| crystal | symmetry | method | remark | energy relative to the composition-weighted average of WMoSSe₃ and WMoSTe₃ in their Pm forms [meV atom⁻¹] |
|---|---|---|---|---|
| monoclinic ordered W₀.₅Mo₀.₅S₀.₅Te₀.₅Se | #8 | vdW-DF-C09 | doubtful: it includes the strain energy of another functional's geometry | 3.276 |